DFT results

* hydroxylated wurtzite ZnO(0001), with 5.6 bridging OH per nm², Ga atom (in C2H6Ga; bonded to 2 C, and to 2 O of the surface) of reacted GaMe3 (split into C2H6Ga (on O) and CH3 (on Zn)), coverage 0.92 per nm²: HSE06 ΔSCF on r²SCAN+rVV10 geometries (remark: not checked against measurements; the slab has an unscreened polarization field; other products may be lower) core-level Ga 2p3/2 binding-energy shift (relative to Ga bonded to 3 C in gaseous GaMe3) -2.76 eV
* amorphous InGaZnO4 with a surface OH density of 6.9 nm⁻², Ga atom (in C2H6GaO; bonded to C and O, and to 2 O of the surface) of the adsorbed product of the step O-GaEt2* + H2O → O-GaEt(OH)* + C2H6 (earlier: GaEt3 binds at O-H and loses Et as C2H6), surface coverage 0.86 nm⁻²: HSE06 ΔSCF on r²SCAN+rVV10 geometries (remark: its lab check passed, but had no case like this; one small patch, and a learned potential made the glass; the surface is metastable, as it has a lower form; the product may have lower forms) core-level Ga 2p3/2 binding-energy shift (relative to the substrate's own line) 0.59 eV
* (0001)-oriented GaN with three-quarters of a monolayer of chlorine atoms, referenced to the topmost gallium layer, surface Ga atom (bonded to 3 N and Cl; 2.1 Å below the surface's top heavy atom; one of 12 alike): r²SCAN ΔSCF on r²SCAN+rVV10 geometries (remark: its lab check passed, but had no case like this; the slab has an unscreened polarization field; the slab's own field lowers the top's lines by roughly 0.2 eV against the substrate's) core-level Ga 2p3/2 binding-energy shift (relative to the substrate's own line) 0.41 eV, initial-state part of the Ga 2p3/2 shift (relative to the substrate's own line) 0.24 eV
* bare Co(0001), Ga atom (in C4H10Ga; bonded to 2 C, and to 3 Co of the surface) of reacted GaEt3 (split into C4H10Ga (on Co) and C2H5 (on Co)), coverage 1.19 per nm²: r²SCAN ΔSCF on r²SCAN+rVV10 geometries (remark: not checked against measurements; other products may be lower) core-level Ga 2p3/2 binding-energy shift (relative to Ga bonded to 3 C in gaseous GaEt3, after adding the adsorbate-free surface's work function) -1.73 eV, initial-state part of the Ga 2p3/2 shift (relative to Ga bonded to 3 C in gaseous GaEt3, after adding the adsorbate-free surface's work function) 1.22 eV, final-state (screening) part of the Ga 2p3/2 shift (relative to Ga bonded to 3 C in gaseous GaEt3, after adding the adsorbate-free surface's work function) -2.95 eV
* Ir(111)-(2×2) with 0.25 ML of O in fcc sites, Ga atom (in C2H5Ga; bonded to C, and to O and 2 Ir of the surface) of reacted GaEt3 (split into C2H5Ga (on Ir and O), C2H5 (on O) and C2H5 (on Ir)), surface coverage 0.98 nm⁻²: RPBE ΔSCF on r²SCAN+rVV10 geometries (remark: not checked against measurements; other products may be lower) core-level Ga 2p3/2 binding-energy shift (relative to Ga bonded to 3 C in gaseous GaEt3, after adding the adsorbate-free surface's work function) -1.05 eV
* hydroxylated monoclinic HfO2(-111), with 2.3 terminal OH and 2.3 bridging OH per nm², Ga atom (bonded to 3 C, and to O of the surface) of intact adsorbed GaMe3, coverage 0.76 per nm²: HSE06 ΔSCF on r²SCAN+rVV10 geometries (remark: not checked against measurements) core-level Ga 2p3/2 binding-energy shift (relative to Ga bonded to 3 C in gaseous GaMe3) -1.88 eV
* half-monolayer (2×1) phase of O in triply coordinated sites on Mo(110), Ga atom (bonded to 3 C, and to O of the surface) of intact adsorbed GaEt3, surface coverage 0.89 nm⁻²: PBEsol ΔSCF on r²SCAN+rVV10 geometries (remark: not checked against measurements; at best metastable, as a reacted form is lower) core-level Ga 2p3/2 binding-energy shift (relative to Ga bonded to 3 C in gaseous GaEt3, after adding the adsorbate-free surface's work function) -1.81 eV
* clean (110) surface of GaAs, surface Ga atom (bonded to 3 As, and to O of the adsorbate; 0.4 Å below the adsorbate-free surface's top heavy atom) beside intact adsorbed acetylacetone (enol), surface coverage 0.74 nm⁻²: PBEsol ΔSCF on r²SCAN+rVV10 geometries (remark: its lab check passed, but had no case like this) core-level Ga 2p3/2 binding-energy shift (relative to the substrate's own line) 0.18 eV
* bare (010) face of beta-Ga2O3, surface Ga atom (bonded to 3 O, and to O of the adsorbate; 0.2 Å below the adsorbate-free surface's top heavy atom) beside reacted acetylacetone (enol) (split into C5H7O2 (on Ga) and H (on O)), surface coverage 0.73 nm⁻²: r²SCAN ΔSCF on r²SCAN+rVV10 geometries (remark: its lab check passed, but had no case like this; the surface is metastable, as it has a lower form; other products may be lower) core-level Ga 2p3/2 binding-energy shift (relative to the substrate's own line) -0.13 eV, initial-state part of the Ga 2p3/2 shift (relative to the substrate's own line) -0.13 eV, final-state (screening) part of the Ga 2p3/2 shift (relative to the substrate's own line) 0.00 eV
* α-cristobalite SiO2(101) surface with 4.9 single silanol groups per nm², Ga atom (bonded to 3 C, and to O of the surface) of intact adsorbed GaEt3, surface coverage 0.61 nm⁻²: PBEsol ΔSCF on r²SCAN+rVV10 geometries (remark: not checked against measurements) core-level Ga 2p3/2 binding-energy shift (relative to Ga bonded to 3 C in gaseous GaEt3) -1.16 eV
* bare Cu(111) slab, Ga atom (bonded to 3 C, and to 3 Cu of the surface) of intact adsorbed GaEt3, surface coverage 1.14 nm⁻²: PBEsol ΔSCF on r²SCAN+rVV10 geometries (remark: not checked against measurements) core-level Ga 2p3/2 binding-energy shift (relative to Ga bonded to 3 C in gaseous GaEt3, after adding the adsorbate-free surface's work function) -2.25 eV
* hydroxylated (0001) surface of α-Al2O3 with a bridging OH density of 15.3 nm⁻², Ga atom (in C4H10Ga; bonded to 2 C, and to 2 O of the surface) of the adsorbed product of the step O-H* + GaEt3 → O-GaEt2* + C2H6, surface coverage 0.73 nm⁻²: r²SCAN ΔSCF on r²SCAN+rVV10 geometries (remark: not checked against measurements; the product may have lower forms) core-level Ga 2p3/2 binding-energy shift (relative to Ga bonded to 3 C in gaseous GaEt3) -2.05 eV, initial-state part of the Ga 2p3/2 shift (relative to Ga bonded to 3 C in gaseous GaEt3) -1.41 eV, final-state (screening) part of the Ga 2p3/2 shift (relative to Ga bonded to 3 C in gaseous GaEt3) -0.64 eV